Within DFT-PBEsol, InCuAu (space group #107) is found to have a density of states within about 0.4 eV of the Fermi energy of 0.291 states/eV per atom, an arithmetic mean of the Voigt and Reuss shear moduli of 19.64 GPa, a polycrystalline Young's modulus (Hill) of 55.78 GPa, an elastic stiffness constant C11 of 117.8 GPa, an elastic stiffness constant C12 of 107.7 GPa and an elastic stiffness constant C13 of 112.0 GPa. CuPdPtCo (space group #99) was studied in DFT-PBEsol, where its density of states within about 0.4 eV of the Fermi energy equals 0.877 states/eV per atom, its spin polarization near EF equals -47.46 % and its maximum spin magnetic moment on a single atom equals 1.984 Bohr magnetons.